Calculated properties

| crystal | functional | remark | D(0 K) [eV] |
|---|---|---|---|
| gas-phase dissociation ZnMe(OtBu)⁻ → Zn(OtBu) + CH3⁻ | ωB97M-V//ωB97X-D3(BJ) | not checked against measurements; the ion is at best metastable | 3.00 |
| dissociation of VOBr3⁻ into VBr3 and O⁻ in the gas phase | ωB97M-V//ωB97X-D3(BJ) | not checked against measurements; unsure, as CCSD(T) disagrees; the double hybrid and the other functionals disagree | 7.54 |